{"formula": "Ni2AgIn", "sg": "P-3m1, #164", "case": "Mg on the In site (6-fold site), sublattice concentration 1/9", "xc": "N12", "remark": "doubtful: it includes the strain energy of another functional's geometry", "substitution energy E_sub [eV]": 0.52}
{"formula": "monoclinic CoGeO3", "case": "Ga on the Ge site, sublattice concentration 1/8", "xc": "r2SCAN meta-GGA", "remark": "doubtful", "substitution energy E_sub [eV]": -0.59}
{"formula": "Ba3Mg2Al7", "sg": "C2/m, #12", "case": "Cd on the Mg site, sublattice concentration 1/6", "xc": "AM05", "remark": "doubtful: it includes the strain energy of another functional's geometry", "substitution energy E_sub [eV]": -0.22}
{"formula": "6R-TaS2", "sg": "R3m", "case": "Pd substituting for Ta (site 1 of 2), 1 in 8", "xc": "rev-vdW-DF2", "remark": "doubtful: it includes the strain energy of another functional's geometry", "substitution energy E_sub [eV]": 3.15}
{"formula": "Sn3Ge7Si6", "sg": "Cm", "case": "Ga substituting for Ge (site 2 of 7), 1 in 14", "xc": "DFT (PBEsol)", "remark": "doubtful", "substitution energy E_sub [eV]": 0.04}
{"formula": "B2 TiRu", "case": "Er on the Ru site, sublattice concentration 1/16", "xc": "DFT (PBEsol)", "remark": "doubtful: the run may have ended in a false, metastable or unconverged electronic or spin state", "substitution energy E_sub [eV]": 3.91}
{"formula": "Mg2LaPd", "sg": "Cmcm, #63", "case": "Cd on the Mg site, sublattice concentration 1/12", "xc": "optB88-vdW", "remark": "doubtful: it includes the strain energy of another functional's geometry", "substitution energy E_sub [eV]": -0.18}
{"formula": "EuMg2Sb2", "sg": "P-3m1, #164", "case": "Y on the Eu site, sublattice concentration 1/6", "xc": "r2SCAN meta-GGA", "substitution energy E_sub [eV]": 0.94}
{"formula": "NbRhPtCu", "sg": "I-4m2, #119", "case": "Pd on the Rh site, sublattice concentration 1/8", "xc": "r2SCAN+rVV10", "substitution energy E_sub [eV]": 0.22}
{"formula": "CaB2GeO6", "sg": "R-3, #148", "case": "Bi on the Ge site, sublattice concentration 1/4", "xc": "DFT (PBEsol)", "substitution energy E_sub [eV]": 3.28}
{"formula": "Cd4Hg2S3Se3", "sg": "Pmm2", "case": "As substituting for Se (site 1 of 3), 1 in 6", "xc": "HSE06 hybrid DFT", "remark": "doubtful: it includes the strain energy of another functional's geometry", "substitution energy E_sub [eV]": 2.41}
{"formula": "ordered SnS0.5Se1.5", "sg": "P3m1, #156", "case": "In on the Sn site (site 1 of 4), sublattice concentration 1/12", "xc": "DFT-LDA", "remark": "doubtful: it includes the strain energy of another functional's geometry", "substitution energy E_sub [eV]": 0.48}
{"formula": "SrMgS2O8", "sg": "R-3, #148", "case": "N on the O site (3-fold site), sublattice concentration 1/24", "xc": "DFT (PBEsol)", "substitution energy E_sub [eV]": 4.92}
{"formula": "Ta5Si3", "sg": "Fmmm, #69", "case": "Pt on the Si site (10-fold site), sublattice concentration 1/12", "xc": "DFT (PBEsol)", "remark": "doubtful", "substitution energy E_sub [eV]": 0.26}
{"formula": "Cu3Au-type PdCu3", "case": "Zr on the Pd site, sublattice concentration 1/8", "xc": "HSE06 hybrid DFT", "substitution energy E_sub [eV]": 1.02}
{"formula": "ordered Si0.5Ge0.5", "sg": "R3, #146", "case": "Mg on the Si site (site 3 of 4), sublattice concentration 1/24", "xc": "HSE06 hybrid DFT", "remark": "doubtful: it includes the strain energy of another functional's geometry", "substitution energy E_sub [eV]": 2.08}
{"formula": "Ge-I", "case": "Zn at a substitutional site, sublattice concentration 1/54", "xc": "vdW-DF2", "remark": "doubtful: it includes the strain energy of another functional's geometry", "substitution energy E_sub [eV]": 0.45}
{"formula": "Hf2Ge", "sg": "I4/mcm, #140", "case": "Lu on the Hf site, sublattice concentration 1/16", "xc": "HSE06 hybrid DFT", "remark": "doubtful: it includes the strain energy of another functional's geometry", "substitution energy E_sub [eV]": 0.57}
{"formula": "cubic inverse perovskite Ba3SnN", "case": "Ge on the Sn site, sublattice concentration 1/8", "xc": "DFT (PBEsol)", "substitution energy E_sub [eV]": 0.69}
{"formula": "CaCrNiAs2", "sg": "I-4m2, #119", "case": "W on the Cr site, sublattice concentration 1/5", "xc": "WC", "remark": "doubtful: it includes the strain energy of another functional's geometry", "substitution energy E_sub [eV]": 0.88}
{"formula": "Mg2TiO4", "sg": "Pbam, #55", "case": "vanadium on the Ti site, sublattice concentration 1/4", "xc": "HSE06 hybrid DFT", "remark": "doubtful: it includes the strain energy of another functional's geometry", "substitution energy E_sub [eV]": 1.88}
{"formula": "Nb2TiSe6", "case": "As on the Se site (next to 1 Nb and 2 Ti) in a sheet, sublattice concentration 1/18", "xc": "HSE06 hybrid DFT", "remark": "doubtful: it includes the strain energy of another functional's geometry", "substitution energy E_sub [eV]": 1.11}
{"formula": "LaCoIn5", "sg": "P4/mmm, #123", "case": "Y on the La site, sublattice concentration 1/4", "xc": "r2SCAN+rVV10", "substitution energy E_sub [eV]": 0.14}
{"formula": "Sc4As2SeS", "sg": "P2/m, #10", "case": "Br on the S site, sublattice concentration 1/4", "xc": "DFT (PBEsol)", "substitution energy E_sub [eV]": 1.60}
{"formula": "orthorhombic Ba2SiO4", "case": "Cr on the Si site, sublattice concentration 1/4", "xc": "DFT (PBEsol)", "substitution energy E_sub [eV]": 3.66}
{"formula": "Ba2TaRuO6", "sg": "P4/mmm, #123", "case": "N on the O site (next to 2 Ta), sublattice concentration 1/24", "xc": "SevenNet-l3i5 (machine-learned potential)", "substitution energy E_sub [eV]": 3.39}
{"formula": "antiperovskite Sr3SnO", "sg": "Pm-3m", "case": "S substituting for Sn, 1 in 8", "xc": "r2SCAN meta-GGA", "remark": "doubtful", "substitution energy E_sub [eV]": 0.13}
{"formula": "Rb2SrCaAs2", "sg": "P-4m2", "case": "S substituting for As, 1 in 8", "xc": "AM05", "remark": "doubtful: it includes the strain energy of another functional's geometry", "substitution energy E_sub [eV]": -0.72}
{"formula": "ordered PbSe0.5Te0.5", "sg": "P2/m, #10", "case": "I on the Se site (site 2 of 2), sublattice concentration 1/6", "xc": "HSE06 hybrid DFT", "substitution energy E_sub [eV]": 0.59}
{"formula": "pyrochlore In2Si2O7", "case": "Hg on the In site, sublattice concentration 1/8", "xc": "r2SCAN meta-GGA", "substitution energy E_sub [eV]": 5.22}
{"formula": "In3AlP2Sb2", "sg": "Pm, #6", "case": "Cd on the In site (site 3 of 3), sublattice concentration 1/12", "xc": "r2SCAN+SOC", "remark": "doubtful: it includes the strain energy of another functional's geometry", "substitution energy E_sub [eV]": 0.46}
{"formula": "NaCl-type SnSe", "case": "Br on the Se site, sublattice concentration 1/16", "xc": "r2SCAN meta-GGA", "remark": "doubtful: the cells may differ in a second way, such as a distortion that only some of them made, so their differences needn't come from the stated change", "substitution energy E_sub [eV]": 0.11}